Calculated properties

We ran HSE on a (10-10)-oriented Au3Co2Ti3 surface (P-62m, no. 189) (17.6 Å film) and found that its calculated VBM–CBM gap is 0.00 eV.
When ordered Mg0.5Hg0.5O (R-3m, no. 166) is calculated with optB88-vdW, the calculated width of the largest electronic gap close to E_F is 1.932 eV and the calculated energy separation between the highest filled and lowest empty states is 1.932 eV.
When neutral Ti_Ni in Ni4TiHf2Ge4 (Immm, no. 71) (33-atom cell) is calculated with GGA-PBEsol, the near-Fermi-level density of states (DOS, window half-width ≈ 0.4 eV) is 0.553 states/eV per atom.
When H_O (site 2 of 4) in Ti3Ba4O10 (Fmm2, no. 42) (1 in 20) is calculated with GGA-PBEsol, the substitution energy is 4.10 eV.
When neutral Ca_i in Al2LaCaSi2 (P-3m1, no. 164) (24-atom cell) is calculated with HISS+SOC, the near-Fermi-level density of states (DOS, window half-width ≈ 0.4 eV) is 0.287 states/eV per atom.
When neutral V_Se in ordered Mg0.5Cd0.5S0.75Se0.25 (R3m, no. 160) (32-atom cell, from the pure elements) is calculated with SCAN (remark: doubtful: it includes the strain energy of another functional's geometry), the energy of formation is 2.83 eV.
When Bi substituting for Te (site 5 of 6) in WMo3S2Te6 (P3m1) (1 in 18) is calculated with HSE, the calculated energy separation between the highest filled and lowest empty states is 0.000 eV.
When AlAu4Ag4 (Cm, no. 8) is calculated with HSE, the calculated VBM–CBM gap is 0.00 eV.